DFT results

crystal	space group	system	theory	result
ordered Mg0.25Zn0.75O	Pm	-1.5% [001] uniaxial strain	rigid-ion Morse (force field)	energy relative to the unstrained cell 0.808 meV/atom; uniaxial stress, positive in tension -1.449 GPa
MgCd6S7	R3m	(0001) in-plane biaxial strain of +1.5%	PET-OMat-S (machine-learned potential)	energy relative to the unstrained cell 3.352 meV/atom; mean in-plane stress, positive in tension 1.356 GPa
ilmenite-type ZnTiO3	R-3	(0001) in-plane biaxial strain of +2%	rigid-ion Morse (force field)	energy relative to the unstrained cell 10.34 meV/atom; mean in-plane stress, positive in tension 7.765 GPa
gray antimony (Sb)	-	+3% shear deformation between [11-20] and [0001]	rev-vdW-DF2	energy relative to the unstrained cell 2.818 meV/atom; shear stress 1.007 GPa
Ru2CoNiSi4	Cmmm	(010) in-plane biaxial strain of +0.5%	r2SCAN	energy relative to the unstrained cell 0.406 meV/atom; mean in-plane stress, positive in tension 1.172 GPa
Mn3Sn	P6_3/mmc	+2.4% shear deformation between [0001] and [1-100]	PET-OMat-S (machine-learned potential)	energy relative to the unstrained cell 1.850 meV/atom; shear stress 1.881 GPa
Zn2Hg2SSe3	P3m1	+1.6% biaxial strain in the (0001) plane	PBEsol+U	energy relative to the unstrained cell 3.499 meV/atom; mean in-plane stress, positive in tension 1.515 GPa
CaAs	P-62m	+1% uniaxial strain along [0001], other dimensions held	r2SCAN	energy relative to the unstrained cell 0.802 meV/atom; uniaxial stress, positive in tension 1.020 GPa
beta-MoB	Cmcm	-1.6% [010] uniaxial strain	r2SCAN+D3(BJ)-ATM	energy relative to the unstrained cell 3.764 meV/atom; uniaxial stress, positive in tension -7.457 GPa
ordered W0.6Mo0.4	Fmmm	-0.75% [001] uniaxial strain	SevenNet-l3i5 (machine-learned potential)	energy relative to the unstrained cell 0.587 meV/atom; uniaxial stress, positive in tension -1.548 GPa
β-tridymite SiO2	P6_3/mmc	+3.6% shear deformation between [1-100] and [0001]	SevenNet-0 (machine-learned potential)	energy relative to the unstrained cell 3.204 meV/atom; shear stress 1.651 GPa
MnZrO3	R3c	(0001) in-plane biaxial strain of +1.5%	rigid-ion Morse (force field)	energy relative to the unstrained cell 4.499 meV/atom; mean in-plane stress, positive in tension 3.864 GPa
ordered InGa0.5Al0.5O3	Cm	(010) in-plane biaxial strain of -0.5%	r2SCAN	energy relative to the unstrained cell 0.681 meV/atom; mean in-plane stress, positive in tension -1.570 GPa
PbSnO3	R-3	+4.5% [1-100] uniaxial strain	SevenNet-l3i5 (machine-learned potential)	energy relative to the unstrained cell 9.949 meV/atom; uniaxial stress, positive in tension 4.115 GPa
Pd4Ag	R-3m	+1% [11-20] uniaxial strain	PET-OMAD-S (machine-learned potential)	energy relative to the unstrained cell 0.490 meV/atom; uniaxial stress, positive in tension 1.025 GPa
ordered Sn0.4Ge0.6Se0.4Te0.6	Imm2	+1.5% [001] uniaxial strain	PBEsol	energy relative to the unstrained cell 0.740 meV/atom; uniaxial stress, positive in tension 0.593 GPa
Zn2PN3	Cmc2_1	(001) in-plane biaxial strain of -1%	PBEsol	energy relative to the unstrained cell 3.077 meV/atom; mean in-plane stress, positive in tension -4.149 GPa
Na4Cd4P2BiSb	Pm	+3.38% shear deformation between [100] and [010]	PET-MAD-S 1.6 (machine-learned potential)	energy relative to the unstrained cell 2.058 meV/atom; shear stress 0.747 GPa
La4Ag2PbGa	R-3m	+1.2% [11-20] uniaxial strain	MACE-MPA-0 (machine-learned potential)	energy relative to the unstrained cell 0.594 meV/atom; uniaxial stress, positive in tension 0.551 GPa
Cs4RbCuSb2	R-3m	+1% uniaxial strain along [1-100]	PBEsol	energy relative to the unstrained cell 0.079 meV/atom; uniaxial stress, positive in tension 0.065 GPa
body-centered cubic Nb	-	-2% [001] uniaxial strain	GFN1-xTB (tight binding)	energy relative to the unstrained cell 1.653 meV/atom; uniaxial stress, positive in tension -1.719 GPa
AgAl2S4	P-42m	(001) in-plane biaxial strain of +1.5%	PET-OMat-S (machine-learned potential)	energy relative to the unstrained cell 2.286 meV/atom; mean in-plane stress, positive in tension 1.086 GPa
double perovskite Cs2NaYBr6	-	(001) in-plane biaxial strain of -0.8%	PET-OMat-S (machine-learned potential)	energy relative to the unstrained cell 0.499 meV/atom; mean in-plane stress, positive in tension -0.274 GPa
L12-ordered CoPt3	-	+1.5% [110] uniaxial strain	MACE-MPA-0 (machine-learned potential)	energy relative to the unstrained cell 2.486 meV/atom; uniaxial stress, positive in tension 3.459 GPa
BaCuTe2	P4/nmm	+1% biaxial strain in the (001) plane	PET-MAD-S 1.6 (machine-learned potential)	energy relative to the unstrained cell 1.464 meV/atom; mean in-plane stress, positive in tension 0.742 GPa
MgGeN2	R-3m	-0.5% [1-100] uniaxial strain	TM	energy relative to the unstrained cell -0.981 meV/atom; uniaxial stress, positive in tension -2.518 GPa
Ca3SiO	Imma	(010) in-plane biaxial strain of -4.5%	PBEsol	energy relative to the unstrained cell 44.98 meV/atom; mean in-plane stress, positive in tension -8.719 GPa
Pb3ZrTi2O9	Pm	+2.4% uniaxial deformation along [001], cell otherwise fixed	PBEsol	energy relative to the unstrained cell 3.732 meV/atom; uniaxial stress, positive in tension 2.828 GPa
Cs3Na6SbAs2O12	I222	+4.5% shear strain between [010] and [001]	PBEsol	energy relative to the unstrained cell 1.900 meV/atom; shear stress 0.783 GPa
Zr6CN5	C2/m	+2% uniaxial deformation along [010], cell otherwise fixed	SevenNet-0 (machine-learned potential)	energy relative to the unstrained cell 5.674 meV/atom; uniaxial stress, positive in tension 7.162 GPa
Sn3Ge3Se5Te	P4mm	(001)-plane biaxial strain: +1.6%, cell clamped out of plane	PET-OMat-S (machine-learned potential)	energy relative to the unstrained cell 5.095 meV/atom; mean in-plane stress, positive in tension 1.834 GPa
ordered Cu2CdSn0.5Si0.5SSe3	Cm	+3% [001] uniaxial strain	PBEsol	energy relative to the unstrained cell 3.814 meV/atom; uniaxial stress, positive in tension 1.896 GPa